DFT results

Compound, Symmetry, Theory, Ratio of absorption cross-section to particle volume for a small sphere suspended in water at wavelengths of 400 to 700 nm [μm²/μm³], Ratio of absorption cross-section to particle volume for a small sphere suspended in water at wavelengths of 700 to 1350 nm [μm²/μm³]
rhombohedral calcium lead arsenide (CaPb₂As₂), "R3̄m, #166", r²SCAN+rVV10, 5.1, 1.4
tetragonal CmSi₂, "I4₁/amd, #141", DFT (r2SCAN), 15, 4.3
Sr2NiAgP2, P-6m2, DFT (r2SCAN), 16, 12
monoclinic barium indium bismuth antimonide (Ba₂In₂Bi₂Sb), "C2/m, #12", r²SCAN+rVV10, 20, 5.9